r2SCAN+rVV10 on rescaled rev-vdW-DF2 geometries predicts that Cl_Cu in Cu(111) (site depth 2.1 Å) (remark: the same calculation in rev-vdW-DF2 missed its lab check on pure metals) has a substitution energy ΔE_sub (Cl source: HCl gas minus 0.5 H2, Cu sink: solid Cu) of 2.31 eV and an E_seg (vs. equivalent site 4.1 Å deep, negative when this site is preferred) of -0.17 eV.
r2SCAN on HSE06 geometries gives a vacancy of Sn in rutile SnO2 [P42/mnm] (charge -2, spin 1, about Ci symmetry, nucleus: Sn with 6 O at 1.96 to 2.10 Å, 3.83 Å from the atom with the most spin, mean of 2 alike) (remark: this charge is never the stable one; the isotropic part lacks core polarization) a ¹¹⁹Sn isotropic hyperfine parameter of 17.8 MHz and an anisotropic ¹¹⁹Sn hyperfine coupling constant b (A∥ = a + 2b) of -0.21 MHz.
binary-encounter-Bethe (BEB) theory on Hartree-Fock orbitals with an ωB97M-V threshold gives gaseous TeCl(NEtMe) (name: chloro(ethylmethylamido)tellurium) (remark: not checked against measurements) an electron-impact ionisation rate coefficient for Maxwellian electrons at kT = 2 eV of 7.5e-16 m³/s, an electron-impact ionisation rate coefficient for Maxwellian electrons at kT = 3 eV of 4.9e-15 m³/s, an electron-impact ionisation rate coefficient for Maxwellian electrons at kT = 5 eV of 2.8e-14 m³/s and an electron-impact ionisation rate coefficient for Maxwellian electrons at kT = 10 eV of 1.3e-13 m³/s.
rev-vdW-DF2 predicts that the surface reaction CCHCHCHC_ads → CCHCHCC_ads + H_ads on single-crystal Mo(110) (remark: this method missed its lab check) has a forward activation barrier from the adsorbed reactant of 0.60 eV.
rev-vdW-DF2 predicts that the reaction Al(CH3CH(CH2)CH3)(N(CH3)2)* → Al(N(CH3)2)* + CH3CH(CH2)CH3* on Al-terminated Al3Ti(110) has a d(Al–C) at the transition state for the bond being cleaved of 2.51 Å, an abs(ν_imag) at the TS, rigid slab of 110 1/cm, a net QTAIM charge on the adsorbate in the transition state of -0.97 e and a ΔZPE‡ (forward) of -0.03 eV.
rev-vdW-DF2//r2SCAN+rVV10 predicts that a full inhibitor layer of 1,2,4-triazole (bound by triazole + OH* → C2H2N3* + H2O) on amorphous Al2O3 with 7.2 OH per nm² (1.11 nm² cell, 2.7 molecules per nm²) (remark: r2SCAN+rVV10 missed its lab check on layers' densities and losses; another form might fill its gaps; one patch of a glass that a learned potential made; sensitive to the site; some protons have moved; the slab has a lower form) has a mean ΔE_rxn per molecule of -0.45 eV and a ΔE for re-adding the most weakly bound molecule to the layer of -0.35 eV.
harmonic transition-state theory on optB88-vdW//rev-vdW-DF2 predicts that the reaction H2* → 2 H* on Ru(0001) precovered with 1.3 chd per nm² (1.59 nm² cell, chd: 1,3-cyclohexadiene) (remark: the same calculation in rev-vdW-DF2 missed its lab check on clean surfaces' barriers; the search may have missed a lower arrangement of the layer) has a log₁₀ of the forward rate constant kf (s⁻¹) at 200 °C of 13.0, a log₁₀ of the forward rate constant kf (s⁻¹) at 300 °C of 13.1, a log₁₀ of the forward rate constant kf (s⁻¹) at 400 °C of 13.1, a common logarithm of the rate constant of the back reaction in s⁻¹ per site, at 300 °C and unit coverages of 8.0 and a log10(reaction probability per collision from the gas) at 300 °C, site blocking by the layer ignored of 0.0.
r2SCAN+rVV10 gives a free-standing (-111) film of 6 cation layers cut from monoclinic (P21/c) ZrO2 (bare, doped with 1 Al for Zr and 1 interstitial H per 44 Å² cell, dopants in the second cation layer) (remark: this method missed its lab check) an energy of segregation from the centre of the film (negative if exothermic) of -0.241 eV per Al.
r2SCAN+rVV10 gives the reaction GeH4(g) + H* → GeH3* + H2(g) (exchange with a surface group; the molecule's Ge atom gives one of its own H atoms to the leaving group, and takes the surface's) at a surface Si atom on H-terminated Si(001)-(2×1) with one subsurface Ge atom directly below the reaction site (2.36 nm² cell) (remark: not checked against measurements) an E_ads before reaction (negative = bound) of -0.19 eV, a reaction energy ΔE, separated reactants → separated products of -0.30 eV, a pre-desorption reaction energy, from separated reactants to adsorbed products of -0.33 eV and an energy required to desorb the gaseous product of 0.03 eV.
transition-state theory on optB88-vdW//r2SCAN+rVV10 (no better than guessing on published processes) predicts that the initial uptake of MoO2Cl2 after the inhibitor pyridine (100 Pa; a full layer wherever it stays) on bare Mo(110) as against amorphous Ta2O5 with 4.7 × 10¹⁴ OH/cm² (precursor at 10 Pa) (remark: r2SCAN+rVV10 missed its lab check on sticking probabilities; first steps on ideal surfaces, not a film's selectivity; one patch of a glass that a learned potential made; the slab has a lower form; this approach missed its lab check on selectivity; uptake on Mo(110) is rough; uptake on Ta2O5 may be too high) has a decadic logarithm of the uptake rate ratio r(Mo(110))/r(Ta2O5) at 250 °C of -3.1, a decadic logarithm of the uptake rate ratio r(Mo(110))/r(Ta2O5) at 400 °C of -3.5 and a decadic logarithm of the uptake rate ratio r(Mo(110))/r(Ta2O5) at 550 °C of -3.6.
PBEsol + Landauer transport gives Mo segregated to the Σ11 (113)[1-10] symmetric tilt GB in face-centred cubic Ir (substituting for Ir, 8.16 solute atoms per nm²) (remark: the same calculation in r2SCAN missed its lab check on pure metals' clean boundaries; the solute hardly binds there; the solute's site lies off the boundary plane; may not be converged) an additional specific resistance due to the solute of 0.422 fΩ m², a Sharvin-corrected specific resistance of 0.701 fΩ m², a mean probability of electron backscattering at the interface of 58.9 % and a Landauer conductance per unit area of 0.8412 ×10¹⁵ S/m².
HSE06 on r2SCAN geometries gives an O atom (bonded to 2 In, 1 Ga and 1 Zn; 2.68 Å from the defect) at an O vacancy holding two H (charge +2; as one H on metal and a hydroxyl; the missing O was bonded to 2 In and 2 Zn; nearest metals In at 1.9 Å, In at 2.1 Å, Zn at 2.4 Å, Zn at 3.1 Å and Ga at 3.6 Å) in InGaZnO4 (amorphous, low density, 5.53 g/cm³) (remark: such values missed their lab check; a learned potential made the glass) a NQCC C_Q for ¹⁷O of -3.13 MHz.
PBEsol ΔSCF on r2SCAN+rVV10 geometries predicts that an O atom (in Cl3H2HfO3Si; bonded to H and Si; accepting an H bond from O, donating an H bond to O; one of 2 alike) of the adsorbed product of the step Si-O-H* + HfCl4 → Si-O-HfCl3* + HCl (earlier: SiCl4 binds at O-H and loses Cl as HCl, then H2O replaces the grafted group's Cl with OH, releasing HCl (three times)) on α-cristobalite SiO2(101) with 4.9 single silanols per nm² (coverage 0.61 per nm²) (remark: not checked against measurements; the product may have lower forms) has a ΔEB(O 1s) relative to O bound to 2 H in H2O(g) of -1.97 eV.
HSE06-D3(BJ)//r2SCAN+rVV10 with a CCSD(T) cluster correction predicts that the etch step (*Ge)(*GeH)2GeH + HBr(g) → (*Ge)(*GeH)2GeBr + H2(g) (HBr replacing H) on Ge(110), with one H on each top Ge atom (1.36 nm² cell) (remark: not checked against measurements) has an adsorption energy E_ads before reaction (negative = exothermic) of -0.16 eV, an overall reaction energy (isolated reactants to isolated products) of -0.86 eV and an energy change on forming the adsorbed products from the separated reactants of -0.27 eV.
DFT-r2SCAN gives an O atom (bonded to 3 Ga; to 4 Ga without the defect; 3.62 Å from the defect) at interstitial H (charge -1; as a hydroxyl; nearest metals Ga at 2.3 Å, Zn at 2.5 Å, Zn at 2.8 Å, Zn at 2.9 Å and Zn at 3.0 Å) in amorphous gallium-zinc oxide (1:1 Ga:Zn) (remark: not checked against measurements; a learned potential made the glass; metals trap two of the electrons, and in HSE06 such forms are almost never as stable as charge +1; includes a lasting rearrangement of the glass; without the cell's charged background, about 0.2 eV higher per unit of positive charge; with the core hole its sign may differ) an O 1s binding energy shift in the initial-state approximation, relative to the O mean in the pristine film of 0.60 eV and an O 1s binding energy shift in the initial-state approximation, relative to the same atom without the defect of 0.10 eV.
RPBE on r2SCAN+rVV10 geometries gives an isolated Zn atom on free-standing Stone-Wales-defected graphene (remark: not checked against measurements) a trans-sheet penetration energy barrier measured from the as-landed position of 6.26 eV.